DFT results

Pd6SiSb2 in P31m, trigonal, Pb-for-Sb substitution (Pb_Sb), on 1 of 12 sublattice sites / r2SCAN / DOS within ~0.4 eV of EF 0.313 states/eV per atom
BaO2F in R3m / r2SCAN+SOC / DOS within ~0.4 eV of EF 0.836 states/eV per atom
BiCu3Se4 in Pmn21, orthorhombic, Cd-for-Cu substitution (Cd_Cu) (site 1 of 2), on 1 of 12 sublattice sites / HSE06 / DOS within ~0.4 eV of EF 0.320 states/eV per atom
Sc6PAs5 in C2/m, monoclinic / r2SCAN / DOS within ~0.4 eV of EF 0.119 states/eV per atom
ScFe2Al4 in I4/mmm, neutral Sc vacancy, 28-atom cell / HISS / DOS within ~0.4 eV of EF 0.303 states/eV per atom / electron spin polarization in an energy window around EF -24.65 % / total magnetic moment per cell 18.8 μ_B / maximum local spin moment 2.836 μ_B
NbMoO4 in I-4m2, neutral Nb vacancy, 30-atom cell / PBEsol / DOS within ~0.4 eV of EF 0.407 states/eV per atom
Cu6GaO8 in I4/mmm, Ni substituting for Cu, 1 in 12 / PBEsol / DOS within ~0.4 eV of EF 0.441 states/eV per atom
InCuPt2 in I4/mmm, tetragonal, neutral Cu vacancy (V_Cu), supercell of 32 atoms / r2SCAN / DOS within ~0.4 eV of EF 0.301 states/eV per atom
RhPt12In3 in P4/mmm, neutral Pt vacancy (site 3 of 5), 32-atom cell / OFR2 / DOS within ~0.4 eV of EF 0.930 states/eV per atom
Nb5Ta2 in C2/m, monoclinic, Ti-for-Nb substitution (Ti_Nb) (next to 9 Nb and 5 Ta), on 1 of 20 sublattice sites / PBEsol / DOS within ~0.4 eV of EF 1.347 states/eV per atom
NiCo2HfSi5 in P3m1, trigonal, Ga-for-Si substitution (Ga_Si) (site 5 of 5), on 1 of 20 sublattice sites / r2SCAN / DOS within ~0.4 eV of EF 0.376 states/eV per atom
GaPt5P in P4/mmm, tetragonal, Ag-for-Ga substitution (Ag_Ga), on 1 of 4 sublattice sites / HSE06 / DOS within ~0.4 eV of EF 0.222 states/eV per atom
Ru2TiHf3 in Amm2, orthorhombic / PBEsol / DOS within ~0.4 eV of EF 0.968 states/eV per atom / mixing enthalpy with respect to I4/mmm Hf2Ru and I4/mmm Ti2Ru 21.64 meV/atom
CuCsAs in C2/m, monoclinic, neutral Cu on the As site (Cu_As), supercell of 36 atoms / PBEsol / DOS within ~0.4 eV of EF 0.594 states/eV per atom
Zn4Ni3 in P63/m, hexagonal, In-for-Zn substitution (In_Zn) (next to 9 Ni and 3 Zn), on 1 of 16 sublattice sites / SG4 / DOS within ~0.4 eV of EF 0.528 states/eV per atom
HfYB4 in P-3m1, trigonal / PBEsol / DOS within ~0.4 eV of EF 0.225 states/eV per atom
Y2Ti2Ga2B in C2/m / r2SCAN+rVV10 / DOS within ~0.4 eV of EF 0.802 states/eV per atom
InAgPt6 in P4/mmm, tetragonal, Ni-for-Ag substitution (Ni_Ag), on 1 of 4 sublattice sites / PBEsol / DOS within ~0.4 eV of EF 0.891 states/eV per atom
ZnRu2La2 in C2/m, monoclinic, neutral Zn self-interstitial (Zn_i), supercell of 30 atoms / r2SCAN+SOC / DOS within ~0.4 eV of EF 0.619 states/eV per atom
Al8MgSr3 in R3m, rhombohedral / HSE06 / DOS within ~0.4 eV of EF 0.471 states/eV per atom
BiCo2MgO6 in R3, rhombohedral, neutral Co vacancy (V_Co) (site 1 of 2), supercell of 40 atoms / PBEsol / DOS within ~0.4 eV of EF 0.472 states/eV per atom
ZrHf3N4 in P-6m2, hexagonal, neutral Zr vacancy (V_Zr), supercell of 32 atoms / r2SCAN / DOS within ~0.4 eV of EF 0.239 states/eV per atom
Bi3Ca4Ba2F2 in I4/mmm, tetragonal, neutral Bi vacancy (V_Bi) (9-fold site), supercell of 33 atoms / PBEsol / DOS within ~0.4 eV of EF 0.601 states/eV per atom
Ga4Pt3IrSr2 in P-4m2, tetragonal, neutral Ga on the Pt site (Ga_Pt) (4-fold site), supercell of 30 atoms / BLYP / DOS within ~0.4 eV of EF 0.472 states/eV per atom